Task: estimate the LDA result for nonpolar layered hexagonal GaN in which the layers are held flat, magnesium substitutes for 18.8% of the cations and 6.25% of the nitrogen sites are left empty to compensate (cell and ions relaxed to zero stress, single Ga$_{39}$Mg$_9$N$_{45}$ SQS cell) (remark: not checked against measurements).
Answer: lattice parameter a 3.352 Å and lattice constant c 4.517 Å

Task: estimate the r²SCAN result for wurtzite GaN with Li on 4.17% of the cation sites and Ta on 4.17% of the cation sites (stress-free, one quasi-random Ga44Li2Ta2N48 cell) (remark: not checked against measurements).
Answer: lattice parameter a 3.200 Å and lattice constant c 5.190 Å